Computed values

| Formula | Space group | Functional | Result |
|---|---|---|---|
| MnZr2N3 | Immm | r²SCAN | E_form -1.5 eV/atom |
| ZnV2O4 | I41/a | r2SCAN+U | elastic stiffness C16 -3.6 GPa |
| C10H11MnO3 | P21/m | r2SCAN+rVV10 | atomic volume 9 Å³/atom |
| Sr2MgNi3Sn4 | P-4m2 | r²SCAN | real part of the relative permittivity at 633 nm -3.8; imaginary part of the dielectric function at 633 nm 10 |